## tetragonal LuRu₂GeSi in I4mm, keeping the LaRu₂GeSi lattice
PBEsol results
mean NN distance: 2.555 Å
average distance from the Lu site to its 18 nearest neighbors: 3.312 Å

## trigonal RePtS₃Se in P3m1, keeping the TaPtS₃Se lattice
r2SCAN+rVV10 results
mean NN distance: 2.411 Å
average distance from the Re site to its 6 nearest neighbors: 2.469 Å

## V2Rh3 in I4/mmm, on the lattice of V2Pd3
r²SCAN results
mean NN distance: 2.663 Å
average distance from the Rh site to its 12 nearest neighbors: 2.733 Å

## orthorhombic Cu₂HgSnSe₂S₂ in Fmm2, (001)-plane biaxial strain: +1.6%, cell clamped out of plane
r²SCAN results
mean NN distance: 2.420 Å
minimum first-shell distance around Cu: 2.328 Å
longest Cu bond length in the first coordination shell: 2.462 Å

## rock-salt YAs in Fm-3m, on the lattice of NpAs
PBEsol results
mean NN distance: 2.853 Å
average distance from the Y site to its 6 nearest neighbors: 2.853 Å

## CdCr2VO6 in R3, +3% uniaxial strain along [11-20], other dimensions held
r²SCAN results
remark: doubtful: the cells may differ in a second way, such as a distortion that only some of them made, so their differences needn't come from the stated change
mean NN distance: 1.967 Å
minimum first-shell distance around O: 1.836 Å

## monoclinic Zn₄SbP₃Br₄ in Cm, keeping the Zn₄SbP₃I₄ lattice
r2SCAN+D3(BJ) results
mean NN distance: 2.392 Å
average distance from the Br site to its 2 nearest neighbors: 2.463 Å

## orthorhombic Cd₂AsN₃ in Cmc2₁, keeping the Mg₂AsN₃ lattice
HSE06 results
mean NN distance: 1.846 Å
average distance from the Cd site to its 4 nearest neighbors: 2.136 Å

## hexagonal Mg₂AgAl in P6₃/mmc, keeping the Mg₂CuAl lattice
r²SCAN results
mean NN distance: 2.652 Å
average distance from the Ag site to its 11 nearest neighbors: 2.769 Å

## orthorhombic CoZrNi₂Si₄ in Pmm2, keeping the CoPtNi₂Si₄ lattice
PBEsol results
mean NN distance: 2.213 Å
average distance from the Zr site to its 10 nearest neighbors: 2.687 Å

## monoclinic GaSbO₄ in C2/m, +2.25% shear, axes [010] and [001]
r²SCAN results
mean NN distance: 1.903 Å
minimum first-shell distance around Ga: 1.819 Å
longest Ga bond length in the first coordination shell: 2.229 Å

## cubic Li₂CuIn in F4̄3m, keeping the Li₂AgIn lattice
r²SCAN results
mean NN distance: 2.830 Å
average distance from the Cu site to its 8 nearest neighbors: 2.830 Å

## hexagonal ReTe₂ in P6̄m2, keeping the WTe₂ lattice
rev-vdW-DF2 results
mean NN distance: 2.702 Å
average distance from the Re site to its 6 nearest neighbors: 2.702 Å

## monoclinic Mg₄MnCd₃S₄Te₄ in Cm, +4.5% uniaxial deformation along [010], cell otherwise fixed
r²SCAN results
mean NN distance: 2.594 Å
minimum first-shell distance around Mg: 2.462 Å
longest Mg bond length in the first coordination shell: 2.827 Å

## WMoO₆, nanosheet, biaxial in-plane strain ε = +2%
r²SCAN results
mean NN distance: 1.779 Å
vertical distance between the top and bottom atoms: 6.215 Å
minimum first-shell distance around O: 1.669 Å
longest O bond length in the first coordination shell: 2.112 Å

## rhombohedral Sn₂AlTaO₆ in R3̄, keeping the Ge₂AlTaO₆ lattice
r2SCAN+rVV10 results
mean NN distance: 1.938 Å
average distance from the Sn site to its 3 nearest neighbors: 2.115 Å

## orthorhombic CsPbBr₃, +2% uniaxial deformation along [001], cell otherwise fixed
r²SCAN results
mean NN distance: 3.125 Å
minimum first-shell distance around Pb: 2.876 Å
longest Pb bond length in the first coordination shell: 3.253 Å

## trigonal Hf₂Zr₂SSe₇ in P3m1, (0001)-plane biaxial strain: +3%, cell clamped out of plane
r2SCAN+rVV10 results
mean NN distance: 2.684 Å
minimum first-shell distance around Hf: 2.582 Å
longest Hf bond length in the first coordination shell: 2.707 Å

## eta-AuSn₄ in Ccce, +3% shear, axes [010] and [001]
r²SCAN results
mean NN distance: 2.887 Å
minimum first-shell distance around Sn: 2.884 Å
longest Sn bond length in the first coordination shell: 3.069 Å

## tetragonal Nb₆MoRu in I4/mmm, +3.6% shear, axes [110] and [001]
r²SCAN results
mean NN distance: 2.756 Å
minimum first-shell distance around Mo: 2.746 Å
longest Mo bond length in the first coordination shell: 2.813 Å

## orthorhombic MgCdSe₂ in Amm2, (100)-plane biaxial strain: +1%, cell clamped out of plane
HSE06 results
mean NN distance: 2.607 Å
minimum first-shell distance around Cd: 2.657 Å
longest Cd bond length in the first coordination shell: 2.790 Å

## Sn5STe4 in R-3m, +2% biaxial strain in the (10-10) plane, other dimensions held
r²SCAN results
mean NN distance: 3.115 Å
minimum first-shell distance around S: 2.947 Å
longest S bond length in the first coordination shell: 3.038 Å

## tetragonal TiMoCN in P4/mmm, keeping the TiZrCN lattice
r²SCAN results
mean NN distance: 2.233 Å
average distance from the Mo site to its 6 nearest neighbors: 2.242 Å

## rhombohedral Se in R3̄
HSE06+D3 results
remark: doubtful: two programs disagree under rev-vdW-DF2
mean NN distance: 2.344 Å
minimum first-shell distance around Se: 2.344 Å
longest Se bond length in the first coordination shell: 2.344 Å

## tetragonal Sc₃CoPt₂ in P4/mmm, (001)-plane biaxial strain: +1.5%, cell clamped out of plane
PBEsol results
mean NN distance: 2.791 Å
minimum first-shell distance around Sc: 2.760 Å
longest Sc bond length in the first coordination shell: 3.271 Å

## LuSe2 in Pmmn, +1.5% uniaxial strain along [100]
PBEsol results
remark: doubtful: the cells may differ in a second way, such as a distortion that only some of them made, so their differences needn't come from the stated change
mean NN distance: 2.790 Å
minimum first-shell distance around Lu: 2.853 Å
longest Lu bond length in the first coordination shell: 3.039 Å

## Ni3B in I-42m, on the lattice of Fe3B
PBEsol results
mean NN distance: 2.091 Å
average distance from the Ni site to the atoms in its nearest-neighbour shell: 2.450 Å

## trigonal Cu₃Nb₂S₈ in P3̄m1, keeping the Pd₃Nb₂S₈ lattice
r2SCAN+D3(BJ) results
mean NN distance: 2.296 Å
average distance from the Cu site to its 4 nearest neighbors: 2.385 Å

## orthorhombic Ni₃CuAl₄ in Pmmm, keeping the Pt₃CuAl₄ lattice
r²SCAN results
mean NN distance: 2.618 Å
average distance from the Ni site to its 14 nearest neighbors: 2.810 Å

## monoclinic NiCu₄Ag₂In₂ in C2/m, keeping the AuCu₄Ag₂In₂ lattice
r²SCAN results
mean NN distance: 2.647 Å
average distance from the Ni site to its 12 nearest neighbors: 2.777 Å

## orthorhombic In₂Al₂NAs₃ in Amm2, +4.5% shear, axes [100] and [001]
r²SCAN results
mean NN distance: 2.254 Å
minimum first-shell distance around As: 2.435 Å
longest As bond length in the first coordination shell: 2.668 Å

## trigonal Cu₅Pt₇ in P3m1, keeping the Cu₅Co₇ lattice
PBEsol results
mean NN distance: 2.390 Å
average distance from the Pt site to its 12 nearest neighbors: 2.521 Å